RPBE//rev-vdW-DF2 predicts that the splitting of adsorbed SiHF into adsorbed SiF and one hydrogen adatom on the silicon-terminated (210) face of HfSi (axis lengths b < c < a) has an activation barrier from the adsorbed reactant of 0.49 eV.
r2SCAN+rVV10//rev-vdW-DF2 predicts that the reaction SiH3N(CH3)2* → N(CH3)2* + SiH3* on Si-terminated C54-TiSi2(111) precovered with 10.3 Cl per nm² (1.36 nm² cell) (remark: the same calculation in rev-vdW-DF2 missed its lab check on clean surfaces' barriers; the surface itself rearranges; the layer rearranges into a lower form than its reference; it may split as it lands; the layer has a lower arrangement that the search missed; the barrier may be too high, as the path starts above the reactants' lowest state; counts from the reactant's rearranged layer; the top may be too high, as its layer is in a higher form than the reactant's; may include a further rebuilding of the surface; DFT didn't follow the whole path) has an activation barrier from the adsorbed reactant of 2.77 eV.
optB88-vdW//rev-vdW-DF2 predicts that SiHCl3* dissociation into SiHCl2* and Cl* on Si-terminated NbSi2(10-12) with 16.3 preadsorbed F atoms per nm² (surface cell area 1.53 nm²) (remark: the same calculation in rev-vdW-DF2 missed its lab check on clean surfaces' barriers; the surface itself rearranges; the layer has a lower arrangement that the search missed; the barrier may be too high, as the path starts above the reactants' lowest state; the layer rearranges into a higher form than its reference, and a lower one may exist; may include a further rebuilding of the surface) has an activation barrier from the adsorbed reactant of 4.38 eV.
r2SCAN+rVV10//rev-vdW-DF2 predicts that CH3OH* dissociating to CH3* + OH* on Rh(211) carrying 1.7 preadsorbed (Cp) per square nanometre (surface cell area 1.78 nm²) (remark: the same calculation in rev-vdW-DF2 missed its lab check on clean surfaces' barriers; the layer rearranges into a higher form than its reference, and a lower one may exist; the search may have missed a lower arrangement of the layer; the slab's lower magnetic state isn't used) has an activation barrier from the adsorbed reactant of 1.65 eV, a reverse activation barrier from the separately adsorbed products of 2.75 eV and an energy of the transition state relative to the gas-phase reactant of 0.79 eV.
r2SCAN+rVV10//rev-vdW-DF2 predicts that the reaction HBr* → Br* + H* on Al-terminated Al3Ta(110) precovered with 7.2 Br per nm² (1.4 nm² cell) (remark: the same calculation in rev-vdW-DF2 missed its lab check on clean surfaces' barriers; the surface itself rearranges; the layer has a lower arrangement that the search missed; may include a further rebuilding of the surface; the saddle is mainly another motion than the bond's breaking) has an activation barrier from the adsorbed reactant of 0.29 eV.
rev-vdW-DF2 predicts that the reaction CHCCHC* → CCHC* + CH* on Ir(111) precovered with 5.8 O per nm² (1.03 nm² cell) (remark: this method missed its lab check on clean surfaces' barriers; the barrier may be too high, as the path starts above the reactants' lowest state; the layer rearranges into a higher form than its reference, and a lower one may exist) has an activation barrier from the adsorbed reactant of 1.66 eV and a reverse activation barrier from the separately adsorbed products of 1.59 eV.
RPBE//rev-vdW-DF2 predicts that POF3(ads) → PF2O(ads) + F(ads) on the Pt(111) surface (remark: the saddle is mainly another motion than the bond's breaking; the reactant is unbound in this method, so this means little) has an activation barrier from the adsorbed reactant of 1.16 eV.
RPBE//rev-vdW-DF2 predicts that CHCHN* → HCN* + CH* on the Ni/Si-terminated NiSi(010) surface (b < a < c) (remark: the barrier may be too low, as DFT didn't follow the whole path) has an activation barrier from the adsorbed reactant of 1.27 eV.
rev-vdW-DF2 gives the reaction Co(acac)2* → Co(CH3C(O)CC(CH3)O)(acac)* + H* on Co/Si-terminated CoSi2(110) (acac: acetylacetonate) (remark: this method missed its lab check) an activation barrier from the adsorbed reactant of 1.27 eV and an energy of the transition state relative to the gas-phase reactant of -1.81 eV.
RPBE//rev-vdW-DF2 gives SiFI3* → SiI3* + F* on the Mo/Si-terminated (110) surface of tetragonal MoSi2 (remark: the saddle has no imaginary mode on a rigid slab; it probably has a faster way to split; an earlier saddle may be higher) an activation barrier from the adsorbed reactant of 0.72 eV and an energy of the transition state relative to the gas-phase reactant of -0.74 eV.
r2SCAN+rVV10//rev-vdW-DF2 predicts that the reaction Ni(acac)* → Ni* + acac* on Al-terminated Ni2Al3(10-11) (acac: acetylacetonate) (remark: the same calculation in rev-vdW-DF2 missed its lab check; the barrier may be too low, as DFT didn't follow the whole path; the barrier may be far too high, as the path may not begin at the reactant's lowest pose; an earlier saddle may be higher) has an activation barrier from the adsorbed reactant of 1.16 eV.
r2SCAN+rVV10//rev-vdW-DF2 gives the reaction HfCp(NH)Cl3* → HfCpCl3* + NH* on Hf/N-terminated HfN(100) (remark: the same calculation in rev-vdW-DF2 missed its lab check) an activation barrier from the adsorbed reactant of 2.10 eV.
rev-vdW-DF2 predicts that the splitting of H2* into 2 H* on RhAl(110) terminated by both Al and Rh, with N(CH3)2 precoverage of 3.0 per nm² (surface cell area 1.01 nm²) (remark: this method missed its lab check on clean surfaces' barriers; it may split as it lands) has an activation barrier from the adsorbed reactant of 0.01 eV.
r2SCAN+rVV10//rev-vdW-DF2 gives the reaction Ru(chd)(CO)3* → Ru(chd)(CO)2* + CO* on Al-terminated RuAl(100) precovered with 4.3 C2H5 per nm² (1.61 nm² cell, chd: 1,3-cyclohexadiene) (remark: the same calculation in rev-vdW-DF2 missed its lab check on clean surfaces' barriers; the saddle has no imaginary mode on a rigid slab; DFT didn't follow the whole path) an activation barrier from the adsorbed reactant of 1.24 eV, an energy of the transition state relative to the gas-phase reactant of 0.42 eV and an energy of the transition state less that on the clean surface, both relative to the gas of 1.32 eV.
optB88-vdW//rev-vdW-DF2 predicts that the reaction CoH(tmeda)Cl* → Co(tmeda)Cl* + H* on Co(0001) (tmeda: tetramethylethylenediamine) (remark: the same calculation in rev-vdW-DF2 missed its lab check; only an estimate, as no saddle converged) has an activation barrier from the adsorbed reactant of 0.42 eV.
rev-vdW-DF2 gives MoO2Br2* dissociation into MoO2Br* and Br* on Si-terminated Mo3Si(110) with 17.7 preadsorbed Mo atoms per nm² (surface cell area 1.35 nm²) (remark: this method missed its lab check on clean surfaces' barriers; it may split as it lands) an activation barrier from the adsorbed reactant of 0.06 eV.